{"compound": "parallel bilayer of CdI2-type ZnCl2 sliding from AbC AbC to AbC BcA stacking", "system": "stacking listed bottom to top, anions in uppercase", "method": "r2SCAN+rVV10", "remark": "not checked against measurements; rough, as the fitted sliding curve is poor", "barrier for layer sliding away from the AbC BcA registry [meV per unit cell]": 10.07, "sliding barrier per area (out of AbC BcA stacking) [meV/Å²]": 0.935, "sliding energy barrier from AbC AbC stacking [meV per unit cell]": 9.64}
{"compound": "a bilayer of WSSe (S-W-Se from the bottom) on WSSe (Se-W-S from the bottom) sliding from AbA BcB to AbA CaC stacking", "system": "under a vertical pressure of 4 GPa, sites lettered from the bottom, anions in capitals", "method": "optB86b-vdW", "remark": "not checked against measurements; sensitive to the choice of valence shells", "sliding barrier ΔE [meV per unit cell]": 39.32, "sliding energy barrier per unit area [meV/Å^2]": 4.348, "ideal interlayer shear strength [MPa]": 1169}
{"compound": "parallel-aligned MoS2 bilayer undergoing in-plane interlayer translation from AbA BcB to AbA CaC registry", "system": "under 1 GPa of vertical compressive stress, atomic planes lettered upward, capitals mark anions", "method": "optB86b-vdW", "remark": "not checked against measurements; this method probably binds layers somewhat too strongly", "sliding barrier ΔE [meV per unit cell]": 21.52, "sliding energy barrier per unit area [meV/Å^2]": 2.487}
{"compound": "bilayer of α-In2Se3-type In2Te3 (fourfold side up) on α-In2Se3-type In2Te3 (fourfold side down) sliding from AbBcA BcAaB to AbBcA CaBbC stacking", "system": "stacking listed bottom to top, anions in uppercase", "method": "r2SCAN+rVV10", "remark": "not checked against measurements; a layer's own planes slip at some shifts, so it may keep its form only by symmetry; a change to the β form may be easier than sliding", "sliding barrier (out of AbBcA BcAaB stacking) [meV per unit cell]": 35.47, "sliding barrier per area (out of AbBcA BcAaB stacking) [meV/Å²]": 2.190, "sliding barrier (out of AbBcA CaBbC stacking) [meV per unit cell]": 19.19}